First-principles data

gas-phase reaction ZnCl(NEt2) → Zn(NEt2) + Cl by r2SCAN-D4//PBE0-D3(BJ) → bond strength as the dissociation enthalpy at T = 298 K 447.9 kJ mol⁻¹
gas-phase reaction Zr(NMe2)3(OiPr) → Zr(NMe2)2(OiPr) + NMe2 by ωB97M-V//PBE0-D3(BJ) (remark: not checked against measurements) → bond strength as the dissociation enthalpy at T = 298 K 366.3 kJ mol⁻¹, reaction Gibbs energy, Δ_rG, at T = 298 K and p = 1 bar 309 kJ mol⁻¹, reaction Gibbs energy, Δ_rG, at T = 500 K and p = 1 bar 269 kJ mol⁻¹, reaction Gibbs energy, Δ_rG, at T = 700 K and p = 1 bar 230 kJ mol⁻¹
gas-phase reaction MoF5(NHMe) → MoF5 + NHMe by ωB97M-V//PBE0-D3(BJ) in PySCF (remark: not checked against measurements; unsure, as CCSD(T) disagrees) → bond strength as the dissociation enthalpy at T = 298 K 198.1 kJ mol⁻¹
gas-phase reaction CrO2(OiPr)2 → CrO2(OiPr) + OiPr by ωB97M-V//PBE0-D3(BJ) (remark: not checked against measurements; unsure, as CCSD(T) disagrees) → bond strength as the dissociation enthalpy at T = 298 K 281.8 kJ mol⁻¹, reaction Gibbs energy, Δ_rG, at T = 298 K and p = 1 bar 217 kJ mol⁻¹, reaction Gibbs energy, Δ_rG, at T = 500 K and p = 1 bar 172 kJ mol⁻¹, reaction Gibbs energy, Δ_rG, at T = 700 K and p = 1 bar 128 kJ mol⁻¹
the gas-phase reaction CuCl(C2Me2) → CuCl + butyne, C2Me2: 2-butyne, butyne: 2-butyne by ωB97M-V//PBE0-D3(BJ) (remark: this method missed its lab check; unsure, as CCSD(T) disagrees) → bond strength as the dissociation enthalpy at T = 298 K 159.8 kJ mol⁻¹, reaction Gibbs energy, Δ_rG, at T = 298 K and p = 1 bar 118 kJ mol⁻¹, reaction Gibbs energy, Δ_rG, at T = 500 K and p = 1 bar 89 kJ mol⁻¹, reaction Gibbs energy, Δ_rG, at T = 700 K and p = 1 bar 61 kJ mol⁻¹
gas-phase reaction SiH3(NiPr2) → SiH3 + NiPr2 by ωB97M-V//PBE0-D3(BJ) (remark: not checked against measurements) → bond strength as the dissociation enthalpy at T = 298 K 371.4 kJ mol⁻¹, reaction Gibbs energy, Δ_rG, at T = 298 K and p = 1 bar 320 kJ mol⁻¹, reaction Gibbs energy, Δ_rG, at T = 500 K and p = 1 bar 284 kJ mol⁻¹, reaction Gibbs energy, Δ_rG, at T = 700 K and p = 1 bar 249 kJ mol⁻¹
the gas-phase reaction Mn(MeCp)2 → Mn(MeCp) + MeCp by ωB97M(2)//PBE0-D3(BJ) (remark: not checked against measurements; far from the other functionals; a ground state's spin is unsure) → bond strength as the dissociation enthalpy at T = 298 K 400.9 kJ mol⁻¹
gas-phase reaction Rh(allyl)(chd) → Rh(chd) + allyl, chd: 1,3-cyclohexadiene by ωB97M-V//PBE0-D3(BJ) (remark: not checked against measurements; unsure, as CCSD(T) disagrees; a structure keeps a stray imaginary mode) → bond strength as the dissociation enthalpy at T = 298 K 335.7 kJ mol⁻¹, reaction Gibbs energy, Δ_rG, at T = 298 K and p = 1 bar 276 kJ mol⁻¹, reaction Gibbs energy, Δ_rG, at T = 500 K and p = 1 bar 234 kJ mol⁻¹, reaction Gibbs energy, Δ_rG, at T = 700 K and p = 1 bar 193 kJ mol⁻¹
gas-phase reaction TaO(OEt)3 → TaO(OEt)2 + OEt by ωB97M-V//PBE0-D3(BJ) (remark: not checked against measurements) → bond strength as the dissociation enthalpy at T = 298 K 471.1 kJ mol⁻¹, reaction Gibbs energy, Δ_rG, at T = 298 K and p = 1 bar 414 kJ mol⁻¹, reaction Gibbs energy, Δ_rG, at T = 500 K and p = 1 bar 374 kJ mol⁻¹, reaction Gibbs energy, Δ_rG, at T = 700 K and p = 1 bar 333 kJ mol⁻¹
gas-phase reaction GaMe2Br → GaMe2 + Br by ωB97M-V//PBE0-D3(BJ) in PySCF (remark: not checked against measurements) → bond strength as the dissociation enthalpy at T = 298 K 398.8 kJ mol⁻¹
gas-phase reaction GeF4(NH2Me) → GeF4 + MeNH2 by r2SCAN-D4//PBE0-D3(BJ) (remark: not checked against measurements) → bond strength as the dissociation enthalpy at T = 298 K 93.1 kJ mol⁻¹
gas-phase reaction AlF3(CO) → AlF3 + CO by ωB97M-V//PBE0-D3(BJ) (remark: this method missed its lab check) → bond strength as the dissociation enthalpy at T = 298 K 56.7 kJ mol⁻¹, reaction Gibbs energy, Δ_rG, at T = 298 K and p = 1 bar 18 kJ mol⁻¹, reaction Gibbs energy, Δ_rG, at T = 500 K and p = 1 bar -10 kJ mol⁻¹, reaction Gibbs energy, Δ_rG, at T = 700 K and p = 1 bar -37 kJ mol⁻¹